Calculated properties

1. CuNiAlB2 [Cmmm], (1,1) superlattice: r2SCAN meta-GGA ΔH_f 0.02 eV atom⁻¹
2. LiLa2AuO2Te2 [P-4m2]: DFT (PBEsol) ΔH_f -2.12 eV atom⁻¹
3. BaPdAgSb2 [P4/nmm]: PET-MAD-S 1.6 (machine-learned potential) ΔH_f -0.76 eV atom⁻¹
4. CrMnAsP [P2_1], (2,2) superlattice: HSE06 hybrid DFT (remark: doubtful: it relaxed to a cell whose proportions differ from the given one's by over 8%) ΔH_f -0.46 eV atom⁻¹
5. MgTaPtAu [P4mm], (3,3) superlattice: WC (remark: doubtful: it includes the strain energy of another functional's geometry) ΔH_f -0.52 eV atom⁻¹
6. TaRh2Ni [Amm2]: AM05 (remark: doubtful: it includes the strain energy of another functional's geometry) ΔH_f -0.51 eV atom⁻¹
7. LaNi [P6_3/mmc]: MACE-MPA-0 (machine-learned potential) ΔH_f -0.30 eV atom⁻¹ [experiment: LaNi (Cmcm): formation enthalpy = -49.6 kJ/mol (298 K, high temperature calorimetry)]
8. Bi2TaNbO8 [P2], 1 + 1 superlattice: DFT (PBEsol) ΔH_f -2.27 eV atom⁻¹
9. TaTiNbMo3 [P2/m], (1,1) superlattice: DFT (PBEsol) ΔH_f -0.09 eV atom⁻¹
10. Y3Sc3Zn2N2 [R-3m], (1,1) superlattice: DFT (PBEsol) ΔH_f -0.92 eV atom⁻¹
11. TiPdGe [Pnma]: PET-OMat-S (machine-learned potential) ΔH_f -0.70 eV atom⁻¹
12. MoSi [Pnma]: DFT (PBEsol) ΔH_f -0.31 eV atom⁻¹